Simulation summary

## rhombohedral Pd₃Sn₂S₂ in R3̄m, #166
r2SCAN meta-GGA results
mean atomic volume: 19.5 Å3/atom